DFT results

Within HSE06, the I(Se) defect in NaYSSe (space group R3m) (substitution level 1/7) (remark: doubtful: it includes the strain energy of another functional's geometry) is found to have a substitution energy E_sub of 1.9 eV. Within r2SCAN, the (10-10) surface of RuAl6Si2 (ruthenium aluminum silicide) (space group P-62m) (d_slab = 17.5 Å) is found to have an electron work function of 3.9 eV.